formula	space group	system	theory	remark	result
cubic diamond (carbon)	-	point defect F_C, charge 0, spin 3/2, about C3v symmetry, nucleus: C with 4 C at 1.54 to 1.55 Å, 2.52 Å from the atom with the most spin, mean of 3 alike	HSE06	a state with opposed spins is lower; not HSE06's ground state	principal ¹³C hyperfine coupling constant of smallest magnitude 6.62 MHz; middle principal component of the carbon-13 HFC tensor (ordered by magnitude) 7.74 MHz; largest-magnitude principal component of the carbon-13 HFC tensor 8.41 MHz; core polarisation term of the ¹³C isotropic HFCC -0.75 MHz
hafnon (hafnium silicate)	-	H_i–H_i, charge -2, C2 symmetry, atom: one of the defect's two H, with 2 Si as neighbours	r²SCAN	-	Si-H-Si angle 161 °
Si(110) with a full layer of H, one on each top Si atom	-	etch step (*Si)(*SiH)SiF2 + F(g) → (*SiH)SiF3 + *Si• (F• breaking the Si-Si back bond; once the site has reacted with 1 HF), surface unit cell of 1.25 nm²	rev-vdW-DF2//r²SCAN+rVV10	not checked against measurements	ΔE from the separated reactants to the product -4.70 eV
α-cristobalite SiO2(101) with 4.9 Si-H per nm²	-	-	r²SCAN ΔSCF on r²SCAN+rVV10 geometries	its lab check passed, but had no case like this	EB(Si 2p3/2) (interior site ~3 Å deep, E_vac = 0, calibrated to one experimental line) 108.38 eV; EB(O 1s) (interior site ~3 Å deep, E_vac = 0, calibrated to one experimental line) 537.73 eV
RuO2	P42/mnm	H trapped at a vacancy of Ru	PBEsol on rescaled r²SCAN geometries	not checked against measurements; run without spin, though r2SCAN would give the crystal moments; it has a very soft mode at the vacancy, so its vibrations are rough	base-10 logarithm of the number of vacancies per host atom needed to bind half of the hydrogen atoms at 100 °C -17.8; base-10 logarithm of the number of vacancies per host atom needed to bind half of the hydrogen atoms at 400 °C -10.3; base-10 logarithm of the number of vacancies per host atom needed to bind half of the hydrogen atoms at 800 °C -6.8
interstitial O in amorphous In-Ga-Zn oxide (In:Ga:Zn = 5:1:3)	-	Fermi level at the conduction band minimum, against ½O2	HSE06	a learned potential made the glass; not checked against measurements, and a related check on crystals missed	formation energy spread (1σ) over sites at charge 0 0.22 eV; formation energy spread (1σ) over sites at charge -2 0.42 eV
Cl_Se in free-standing monolayer 1T-SnSe2	-	-	HSE06	a shallow level, mostly set by the cell's size; depends on the cell's size; such values missed their lab check	trap level Et − Ev (+/0) 1.15 eV; donor ionization energy (+/0) 0.37 eV; CTL (+1/0) w.r.t. vacuum -5.42 eV
bare (111)-oriented copper surface	-	surface Cu atom (bonded to 9 Cu, and to O of the adsorbate; 0.1 Å above the adsorbate-free surface's top heavy atom; one of 7 alike) beside the adsorbed product of the step RuO4 → RuO3* + O*, adsorption density 1.14 nm⁻²	r²SCAN+rVV10	the product may have lower forms	smallest bonded Cu–Cu distance 2.47 Å; largest bond length d(Cu–Cu) 2.63 Å; Cu–O bond length to the adsorbate 1.99 Å